First-principles data

Within HSE06, C10H10Br4Cl2CuN2 (C2/c) is found to have a computed least direct gap of 2.25 eV.